{"formula": "orthorhombic Mg2CoNiAs2", "sg": "Ibam, #72", "xc": "r²SCAN", "largest spin magnetic moment in an atom-centered sphere [Bohr magnetons]": 1.29}
{"formula": "monoclinic RhPtSb4", "sg": "P2_1/c, #14", "xc": "r²SCAN", "number of 4d electrons per rhodium atom in filled states": 8.5, "Rh 4d-band center vs. E_F (occupied states) [eV]": -2.39, "number of 5d electrons per platinum atom in filled states": 9.0, "Pt 5d-band center vs. E_F (occupied states) [eV]": -3.58, "number of 5s electrons per antimony atom in filled states": 1.7, "Sb 5s-band center vs. E_F (occupied states) [eV]": -9.09}
{"formula": "V2Pd8Ga", "sg": "C2/m", "xc": "r²SCAN", "density of states at the Fermi level [per eV per atom]": 0.74}
{"formula": "hexagonal CaAuIn", "sg": "P6_3/mmc, #194", "xc": "r²SCAN", "plasma energy ħω_p [eV]": 5.43, "root-mean-square Fermi velocity [×10⁵ m/s]": 8.06, "figure of merit ρ_0λ [×10⁻¹⁶ Ω m²]": 14.6, "lowest Drude plasma frequency [eV]": 4.98, "largest principal plasma frequency [eV]": 6.25, "ρλ along the most favorable axis [×10⁻¹⁶ Ω m²]": 12.6}
{"formula": "orthorhombic MnPdCu14", "sg": "Amm2, #38", "xc": "r²SCAN", "average volume of manganese atoms by Bader partitioning [Å³]": 10.8, "average volume of palladium atoms by Bader partitioning [Å³]": 15.8, "average volume of copper atoms by Bader partitioning [Å³]": 11.7}
{"formula": "tetragonal Pd6PtAg", "sg": "P4/mmm, #123", "xc": "r²SCAN", "density of states at the Fermi level [per eV per atom]": 1.08}
{"formula": "monoclinic ordered TaW2.5Mo2.5", "sg": "C2/m, #12", "xc": "r²SCAN", "density of states at the Fermi level [per eV per atom]": 0.42}
{"formula": "triclinic C11H12N4O7S", "sg": "P1, #1", "xc": "r²SCAN+rVV10", "V/N [Å^3/atom]": 9.7}
{"formula": "monoclinic La3Pd4In7", "sg": "C2/m, #12", "xc": "r²SCAN", "bulk modulus B [GPa]": 82}
{"formula": "tetragonal Ti5MoFe4", "sg": "P4/mmm, #123", "xc": "r²SCAN", "magnetic moment [μ_B/atom]": 0.00}
{"formula": "tetragonal Ta4Nb5In", "sg": "P4/mmm, #123", "xc": "r²SCAN", "Fermi-level density of states g(E_F) in the presence of SOC [per eV per atom]": 0.99}
{"formula": "orthorhombic Ta3W3B4", "sg": "Amm2, #38", "xc": "r²SCAN", "formation energy from the elements [eV per atom]": -0.62}